Calculated properties

formula  space group  method  remark  net moment [μB/atom]
V20PTe15  Pm, #6  GGA-PBEsol  the magnetic order is undecided  0.01
CsRh6Al4Bi2  P4/mmm, #123  r²SCAN  -  0.00
Ca7Mn16BeAs16  Cm, #8  HSE  -  0.00
Rb3VO4  P2_13, #198  r²SCAN  -  0.00
BiAsTe3  Fdd2, #43  r2SCAN+rVV10  -  0.00
KSr3Cu3Si5  P3m1, #156  r2SCAN+rVV10  the magnetic order is undecided  0.06
Y4ON3  I4/mmm, #139  r²SCAN  -  0.00
Nb2S  Cmcm, #63  r2SCAN+D4  -  0.00
CsBiTe2  P63/mmc  r2SCAN+rVV10  -  0.00
RbPb4(AsO4)3  P6_3, #173  r2SCAN+rVV10  -  0.00
Ga4As2O9  P2/m  r²SCAN  -  0.00
Ca5Pd7O12  Pmma  r2SCANh  -  0.00